Computed values

crystal	space group	case	lab value	method	remark	result
ordered Rb<sub>0.5</sub>Na<sub>0.5</sub>TaO<sub>3</sub>	P4/mmm	-	-	r2SCAN+rVV10	-	net spin moment 0.0 μB per atom
La<sub>2</sub>PbHO	I-4m2	-	-	r2SCAN+rVV10	-	ρ<sub>calc</sub> 7.61 g/cc; formation energy ΔE<sub>cp</sub> relative to the most competing phases -30 meV per atom; cohesive energy (E<sub>coh</sub>) 5.18 eV atom⁻¹; DOS(E<sub>F</sub>) 0.23 per eV per atom
CaHo2ZrN4	Fmm2	-	-	r2SCAN	-	ρ<sub>calc</sub> 7.72 g/cc; formation energy ΔE<sub>cp</sub> relative to the most competing phases 33 meV per atom
Mo<sub>12</sub>NiSi<sub>3</sub>	Fm-3	-	-	r2SCAN	-	bulk elastic modulus 265 GPa
Pr<sub>2</sub>CuFeO<sub>6</sub>	P2<sub>1</sub>/c	-	-	r2SCAN+U	-	mean free path at which the normalized cumulative κ<sub>ph</sub> reaches 0.5 at 300 K in r²SCAN+U BTE calculations 46.6 nm; four-phonon scattering fraction for heat-carrying modes at 300 K from the Boltzmann transport equation with r2SCAN+U 4.3 %
ScTiRu<sub>2</sub>	Fm-3m	-	-	r2SCAN	-	width of the photon-energy interval showing hyperbolic behaviour 0.00 eV; metric chroma (C*) 2; CIE L* 78; CIE a* 2; b* value 0.0; minimum plasma frequency over polarization directions 6.22 eV
ordered ZnSiAs<sub>0.5</sub>P<sub>1.5</sub>	C2	-	-	G0W0@r2SCAN	-	electron Fermi-surface complexity factor from one-shot GW 2; smallest principal electron effective mass (G₀W₀) 0.31 mₑ; maximum eigenvalue of the G0W0 electron effective mass tensor 0.48 mₑ; assured G₀W₀ conduction-band complexity factor 1.2; assured G0W0 electron DOS effective mass 0.43 mₑ
full-Heusler Co<sub>2</sub>MnSb	-	-	-	r2SCAN	-	difference in %R between polarizations (λ = 633 nm) 0 points; average interband ε<sub>2</sub> from 800 to 2500 nm 1.7; mean absorption cross section per unit volume of a small sphere in water at wavelengths from 700 to 1350 nm 10.3 μm² per μm³; mean absorption cross section per unit volume of a small sphere in water at wavelengths from 400 to 700 nm 6.4 μm² per μm³
tetragonal HfO<sub>2</sub>(001) surface	-	-	-	r2SCAN	-	specific surface energy 1.4 J m⁻²
ScGaO3	C2/m	temperature: 300, mass of: Sc, mass: 69.7	-	Boltzmann equation in the hybrid HSE06, with Sc's mass set to 69.7	-	relative coherence contribution to the lattice thermal conductivity at 300 K (BTE, HSE06, mass of one element modified) 1.23 %; four-phonon scattering fraction for heat-carrying phonons at 300 K (BTE, HSE06, one element's mass changed) 3.7 %; phonon mean free path at 50% cumulative lattice thermal conductivity at 300 K (BTE, HSE06, one element's mass changed) 75.2 nm; a-axis phonon thermal conductivity κ<sub>ph</sub> at T = 300 K from HSE06 Boltzmann transport with one element's mass artificially changed 14.93 W/mK; lattice thermal conductivity along the b axis at 300 K from the Boltzmann transport equation in HSE06 with the atomic mass of one element changed 31.27 W/mK; lattice thermal conductivity along the c axis at 300 K (BTE, HSE06) with the atomic mass of one element altered 17.83 W/mK
Hf<sub>2</sub>(CN<sub>2</sub>)N<sub>2</sub>	P-3m1	-	-	r2SCAN	-	r2SCAN phonon thermal conductivity in the a direction at 300 K from Boltzmann transport theory 3.76 W/mK; lattice thermal conductivity along the b axis at 300 K (BTE, r2SCAN) 3.76 W/mK; lattice thermal conductivity κ<sub>L</sub> in the c direction at 300 K from the phonon BTE with the r2SCAN functional 2.95 W/mK; phonon mean-free-path at a normalised accumulated thermal conductivity of 0.5 at 300 K (Peierls–Boltzmann equation, r²SCAN) 8.7 nm; directionally averaged lattice thermal conductivity κ<sub>l</sub> at 300 K for a monoisotopic composition (Peierls–Boltzmann equation, r2SCAN) 3.50 W/mK; four-phonon contribution to the total scattering rate of heat-carrying phonons at 300 K (BTE, r2SCAN) 23.4 %
YRuO4	P21/c	-	-	r2SCAN, quasi-harmonic to first order	-	direction-averaged linear expansion coefficient α<sub>L</sub>(300 K) computed with the r2SCAN functional 5.9 ppm/°C; mean linear CTE (300–1000 K, r2SCAN) 7.1 ppm/°C; r2SCAN Grüneisen parameter γ at 300 K 1.08; α<sub>V</sub> B<sub>T</sub> (300 K, r²SCAN) 2.86 MPa/K
Dy<sub>2</sub>Fe<sub>14</sub>Al<sub>3</sub>	R-3m	-	-	r2SCAN	-	atomic volume 14 Å³/atom
GeTe	Cmcm	-	GeTe (R3m): formation enthalpy -7.8 kcal/mol, or -0.169 eV/atom (298 K)	r2SCAN+D4	-	E<sub>f</sub> 0.0 eV atom⁻¹
Sr6ScAl(BO3)6	R-3	-	-	r2SCAN0	-	low-frequency dielectric constant 10
Ta<sub>2</sub>Al<sub>4</sub>C<sub>5</sub>	R-3m	-	-	r2SCAN with the coupling to phonons	-	γ (r2SCAN) 6.73 mJ/(mol K²)
Ta3O7F	Cmmm	-	-	r2SCAN	-	E<sub>f</sub> -3.1 eV atom⁻¹
Sc2Ti2N3	I4/mmm	-	-	r2SCAN	-	ρ<sub>calc</sub> 4.54 g/cc; formation energy ΔE<sub>cp</sub> relative to the most competing phases 149 meV per atom; cohesive energy (E<sub>coh</sub>) 6.26 eV atom⁻¹; DOS(E<sub>F</sub>) 0.48 per eV per atom
CoTa<sub>2</sub>O<sub>6</sub>	P4<sub>2</sub>/mnm	-	-	HSE06	-	phonon MFP at 50% of cumulative κ<sub>L</sub> at 300 K from the HSE06 Boltzmann transport equation 21.0 nm; Γ<sub>4ph</sub>/Γ<sub>total</sub> of heat-carrying modes (300 K, BTE, HSE06) 11.4 %
Fe<sub>3</sub>GeTe<sub>2</sub>	P6<sub>3</sub>/mmc	-	-	r2SCAN+DMFT at 600 K with no U on the anions and a fixed double counting	-	visible light transmittance of a 10 nm metal film (DMFT) 36 %; band gap in the paramagnetic state (DMFT optics) 0.0 eV; ratio of DMFT to DFT optical spectral weight up to 0.5 eV 69 %; DMFT absorption coefficient at 5000 nm 19.8 per μm; reflectivity at 5000 nm (DMFT) 76 %; solar absorptance α<sub>s</sub> of a planar surface (DMFT) 52.4 %
Ni<sub>5</sub>B<sub>3</sub>	I4/mcm	start: PBEsol	-	G0W0@PBEsol	-	excited-electron lifetime at 2 eV from one-shot GW on top of PBEsol 5.7 fs; PBEsol+G₀W₀ inelastic mean free path (IMFP) of 2 eV electrons 2.1 nm; G0W0/PBEsol hot-hole lifetime at 2 eV 3.0 fs; hole IMFP at 2 eV from PBEsol-based G0W0 0.4 nm; PBEsol+G₀W₀ inelastic mean free path (IMFP) of 5 eV electrons 0.7 nm
Ag3Ge5P6	I-43m	-	band gap 0.76 eV (single crystal, p-type)	HSE06	-	calculated E<sub>g</sub>^dir 0.97 eV
zinc-blende ZnTe	-	-	band gap 2.3 eV (zincblende)	HSE06	-	calculated band gap E<sub>g</sub> 2.2 eV
BiScSe2	R-3m	(01-12) surface	-	r2SCAN+rVV10	-	specific surface energy 0.4 J m⁻²
BaCu<sub>4</sub>S<sub>4</sub>	I4/m	-	-	r2SCAN+rVV10, with independent particles	-	film extinction coefficient at 365 nm 0.35; n (film, λ = 365 nm) 2.72
Ti3Ru4Si	Im-3m	-	-	r2SCAN	-	ρ<sub>calc</sub> 8.66 g/cc; formation energy ΔE<sub>cp</sub> relative to the most competing phases 19 meV per atom; cohesive energy (E<sub>coh</sub>) 6.37 eV atom⁻¹; DOS(E<sub>F</sub>) 0.11 per eV per atom
SrV<sub>2</sub>O<sub>5</sub>	Pmmn	-	-	r2SCAN+U	-	ρ<sub>calc</sub> 4.19 g/cc; formation energy ΔE<sub>cp</sub> relative to the most competing phases -1 meV per atom
C15 MgZn2	Fd-3m	-	MgZn2 (ε): formation enthalpy -32.7 kJ/mol	r2SCAN	-	E<sub>f</sub> -0.2 eV atom⁻¹
L21 Fe<sub>2</sub>VAl	-	-	-	r2SCAN	-	inverse absorption coefficient α⁻¹ at 30.4 nm from time-dependent density functional theory 24.4 nm; inverse absorption coefficient α⁻¹ at 58.4 nm from time-dependent density functional theory 8.5 nm; reflectance at a wavelength of 30.4 nm from time-dependent density functional theory 0.31 %; reflectance at a wavelength of 58.4 nm from time-dependent density functional theory 17.6 %
Sc2TeO6	P321	wavelength: 248, thickness: 2000, diameter: 50, bias: 3, gap: HSE06, bands: semilocal	-	a photodiode's simulation (drift-diffusion, with HSE06's gap and AMSET on r2SCAN's bands)	for evenly absorbed light, since the calculation absorbs none	PD bandwidth 0.32 GHz; J<sub>sat</sub> 102.8 A/cm²
Mg<sub>3</sub>SeS<sub>2</sub>(01-13) surface	P-3m1	-	-	r2SCAN	-	specific surface energy 0.6 J m⁻²
Cd<sub>3</sub>SiO<sub>5</sub>(101) surface	P4/nmm	-	-	r2SCAN	-	ionization potential (IP) 6.0 eV